Calculated properties

Compound, Space group, Case, Functional, Result
LaAg₂Al₂, "I4/mmm, tetragonal", (110)-plane biaxial strain: +1.5%, PBEsol, average volume per atom 21 Å3/atom
LaIr₃Pt₂, "P6/mmm, hexagonal", -, MS-PBEl, theoretical bandgap 0.0 eV
Co4ZrTaSi4, Cmmm, +1.6% biaxial strain in the (001) plane, HSE06, DOS within ~0.2 eV of EF 0.298 states/eV per atom; energy difference ΔE with respect to the unstrained lattice 9.726 meV atom⁻¹; mean in-plane stress (negative in compression) 7.436 GPa
HfTi₂Pt₄As₄, "I4̄2m, tetragonal", -, r2SCAN, average volume per atom 19 Å3/atom
SrMg₂P₂, "P3̄m1, trigonal", +1.6% strain applied along the [0001] axis, N12-SX, theoretical bandgap 2.1 eV
LiCu3TiSe4, P-43m, -, PET-MAD-S 1.6 (machine-learned potential), average volume per atom 21 Å3/atom
ZrNbAl₄, "F4̄3m, cubic", "+1% biaxial strain parallel to (001), zero out-of-plane strain", PET-OMat-S (machine-learned potential), energy difference ΔE with respect to the unstrained lattice 3.038 meV atom⁻¹; mean in-plane stress (negative in compression) 2.852 GPa
Sr₂AgAu₃Al₆, "P6̄m2, hexagonal", -, PET-OMAD-S (machine-learned potential), E_form -0.5 eV atom⁻¹
ordered Sc₀.₅In₀.₂₅Al₀.₂₅N, "C2/m, monoclinic", -1.6% strain applied along the [100] axis, r2SCAN, "energy difference ΔE with respect to the unstrained lattice 3.553 meV atom⁻¹; uniaxial stress (+ tensile, − compressive) -6.206 GPa"
LaIn2AuO6, P-1, -, MACE-MPA-0 (machine-learned potential), bulk elastic modulus 116 GPa
Ta₅W₃N₈, "C2/m, monoclinic", -, PBEsol, theoretical bandgap 0.0 eV
ordered BeSn₀.₅Ge₀.₅As₂, "I4̄, tetragonal", (001)-plane biaxial strain: +2%, r2SCAN, energy difference ΔE with respect to the unstrained lattice 6.833 meV atom⁻¹; mean in-plane stress (negative in compression) 2.530 GPa
MoCu₂Al, "P4mm, tetragonal", -, rSCAN, theoretical bandgap 0.0 eV
Sr2ScLaIr, P4/mmm, -, HISS, average volume per atom 38 Å3/atom
Al₃PAsSb, "P3m1, trigonal", -, HSE06, theoretical bandgap 1.1 eV
HfPd₄Au, "F4̄3m, cubic", -, MACE-MPA-0 (machine-learned potential), polycrystalline P-wave velocity 4.443 km/s; transverse elastic wave velocity in the polycrystal 2.192 km/s; elastic-constant Debye temperature TD 285.8 K
Ga₂In₂N₃As, "Cm, monoclinic", -, HSE06, E_form 0.1 eV atom⁻¹
NbWMo₄, "Cmmm, orthorhombic", -, r2SCAN+rVV10, DOS within ~0.2 eV of EF 0.472 states/eV per atom
Sc₆As₃TeSe₂, "C2/m, monoclinic", -, PBEsol, polycrystalline P-wave velocity 5.474 km/s; transverse elastic wave velocity in the polycrystal 3.197 km/s; elastic-constant Debye temperature TD 385.3 K
trilithium arsenide (Li₃As), "Pm3̄n, cubic", in the unit cell of Li₃P, sX-LDA, theoretical bandgap 1.1 eV
KTl2TaO4, Cm, -1% biaxial strain in the (001) plane, SevenNet-0 (machine-learned potential), energy difference ΔE with respect to the unstrained lattice 0.634 meV atom⁻¹; mean in-plane stress (negative in compression) -0.465 GPa
LiMgHgSb, "F4̄3m, cubic", -, HSE06, theoretical lowest direct band-gap energy E_dir 0.465 eV
CsSiS₃, "P1̄, triclinic", -1.5% strain applied along the [100] axis, PBEsol, lowest zone-center optical phonon frequency (negative if imaginary) 51.60 cm^-1; mean high-frequency relative permittivity 4.779; static refractive index n(0) averaged over directions 2.186
Mg₄S₃O₅, "R3, rhombohedral", -, r2SCAN, average volume per atom 13 Å3/atom